DFT results

monoclinic Mg2PdAuAl in C2/c by HSE => formation enthalpy -0.6 eV/atom
ScWV4 in F-43m by WC => formation enthalpy 0.1 eV/atom
L12 NbCo3 in Pm-3m by N12 => formation enthalpy -0.2 eV/atom; vs experimental value: NbCo3 (phase not stated): formation enthalpy -14.1 kcal/mol (298 K)
trigonal ScCu2GaO4 in P-3m1 by rev-vdW-DF2 => formation enthalpy -2.0 eV/atom
orthorhombic InGa3As2Sb2 in Amm2 by PBEsol+D3 => formation enthalpy -0.2 eV/atom
tetragonal AgPtCu in P4/nmm by MACE-MPA-0 (machine-learned potential) => formation enthalpy -0.1 eV/atom
LaNiSb in F-43m by GGA-PBEsol => formation enthalpy -0.9 eV/atom
Sc2SSeTe in P21/m by rVV10 => formation enthalpy -1.6 eV/atom
rhombohedral BaSrI2Cl2 in R3m by DFT-LDA (remark: doubtful: it includes the strain energy of another functional's geometry) => formation enthalpy -2.3 eV/atom
rhombohedral CdSiCl6 in R-3 by DFT-LDA (remark: doubtful: it includes the strain energy of another functional's geometry) => formation enthalpy -1.2 eV/atom
tetragonal Y3LuZn2In2 in I4mm by SevenNet-l3i5 (machine-learned potential) (remark: doubtful: it relaxed to a cell whose proportions differ from the given one's by over 8%) => formation enthalpy -0.4 eV/atom
AuCu4In in P3m1 by GGA-PBEsol => formation enthalpy 0.2 eV/atom